[PBEsol on HSE06 geometries] aluminum nitride, gallium-calcium pair (Ga_Al–Ca_Al), charge 0, spin 1/2, about C1 symmetry, nucleus: Al with 4 N at 1.87 to 1.90 Å, 4.51 Å from the atom with the most spin (remark: rough, as it's sensitive to the k-mesh; the isotropic part lacks core polarization): isotropic ²⁷Al HFCC = 0.81 MHz, axial part b of the aluminum-27 hyperfine interaction (A∥ = A_iso + 2b) = 1.80 MHz